DFT results

| Compound | Space group | Case | Functional | Remark | Result |
|---|---|---|---|---|---|
| VAu8 | I4/mmm | (001) surface, 6.0 Å film | HSE12s | not the ground state | density of states within about 0.2 eV of the Fermi level 0.337 states/eV per atom; spin polarisation near the Fermi level 4.29 %; largest spin moment on one atom 2.713 μB |
| IrSi<sub>3</sub>U | I4mm | (100) surface, 6.2 Å thin film | DFT (LDA) | - | surface energy 1.75 J/m2 |
| Co<sub>2</sub>Sc<sub>3</sub>Zr<sub>2</sub> | C2/m | (001) surface, 14.9 Å thin film | DFT (r2SCAN) | - | surface energy 1.54 J/m2 |
| BiGeNaTe<sub>3</sub> | P3m1 | (11-20) surface, 10.8 Å thin film | HISS | - | calculated band gap 1.29 eV |
| Mg2RhGa | P63/mmc | Si substituting for Ga, 1 in 8 | optB88-vdW | - | density of states within about 0.4 eV of the Fermi level 0.480 states/eV per atom |
| C<sub>6</sub>Mo<sub>3</sub>Si<sub>2</sub>Ti | P3m1 | B-on-C substitution (BC) (site 5 of 6), 1/24 substitution | hybrid DFT (HSE06) | doubtful: the cells may differ in a second way, such as a distortion that only some of them made, so their differences needn't come from the stated change | density of states within about 0.4 eV of the Fermi level 0.283 states/eV per atom |
| Ga<sub>3</sub>Ta<sub>5</sub> | I4/mcm | (100) surface, 10.2 Å thin film | HSE12s | doubtful: it includes the strain energy of another functional's geometry | surface energy 2.89 J/m2 |
| AgBO2 | I-42d | (110) surface, 4.9 Å film | hybrid DFT (HSE06) | - | surface energy 0.03 J/m2 |
| MgO<sub>8</sub>Ta<sub>2</sub>Zr | P2 | neutral Mg-on-Ta antisite defect (MgTa) (site 2 of 2), 24-site supercell, all Δμ = 0 relative to the elemental phases | DFT (r2SCAN) | doubtful | formation energy 8.97 eV |
| Ge<sub>3</sub>I<sub>5</sub>La<sub>6</sub> | P-1 | Cl-on-I substitution (ClI) (site 2 of 3), 1/10 substitution | hybrid DFT (HSE06) | - | substitution energy -0.88 eV |
| CGe<sub>3</sub>Si<sub>4</sub> | I-42m | N-on-C substitution (NC), 1/8 substitution | PET-MAD-S 1.6 (machine-learned potential) | - | substitution energy -0.21 eV |
| AgSiSr | P6<sub>3</sub>/mmc | - | DFT (r2SCAN) | - | density of states within about 0.4 eV of the Fermi level 0.689 states/eV per atom |